Simulation summary

According to HSE06, Zn7Ni8SnO16 (R-3m) has a mass per unit volume of 6.88 g/cm^3 and a decomposition energy (negative if stable) of 168 meV per atom.
At the r2SCAN level, the (112) facet of rhodarsenide (Rh₂As) shows a work function Φ of 4.76 eV.
According to r2SCAN, the orthorhombic BiAsS₃(100) surface (Pnma, no. 62) has an ionization energy of 5.69 eV.
At the r2SCAN level, hexagonal Zn₂Ni₃Ca (P6/mmm, no. 191) shows an elongation ratio of the Wulff shape of 1.18, a degree of flatness of the equilibrium particle shape of 1, a dominant facet family's share of the equilibrium crystal shape (ECS) area of 29 %, a mean specific surface energy of the Wulff polyhedron of 1.495 J/m^2, an energy of formation of a 5 nm nanocrystal of -0.082 eV/atom and a sphericity of the equilibrium crystal shape of 0.96.
According to G₀W₀@r2SCAN, cubic Cd₂Sb₂O₇ (Fd-3m, no. 227) has a calculated Eg^G₀W₀ of 2.66 eV.
According to RPA, on RPBE's structures, the orthorhombic Al₃Pt₄Ca₂(010) surface (Cmce, no. 64) (sites: 2) has a CO adsorption energy (RPA) of -1.02 eV.
At the r2SCANh level, monoclinic NbAg₂₄Sb₇S₃₂ (Cm, no. 8) shows a mass per unit volume of 4.90 g/cm^3 and a decomposition energy (negative if stable) of 1 meV per atom.
At the r2SCAN level, the tetragonal Ga₂BeSm₂O₇(221) surface (P-42₁m, no. 113) shows a surface energy of 1.50 J/m^2.
At the r2SCAN level, cubic PtSc₂Si (Fm-3m, no. 225) shows a modulus of rigidity of 27 GPa and a Young modulus of 74 GPa.
According to r2SCAN, hexagonal Ru₁₅Hf (P-6m2, no. 187) (spin-restricted) has a mass per unit volume of 12.67 g/cm^3, a cohesion energy of 6.35 eV/atom and a density of states at the Fermi level of 0.852 per eV per atom.
At the RPBE level, the CdTe(110) surface (remark: relaxed again to a volume 9% larger than its try's) shows a H adsorption energy (RPBE) of 1.63 eV.
At the r2SCAN level, tetragonal Tl₄Sm₅ (I4/mmm, no. 139) shows a mass per unit volume of 9.94 g/cm^3, a decomposition energy (negative if stable) of 55 meV per atom and a density of states at the Fermi level of 0.53 per eV per atom.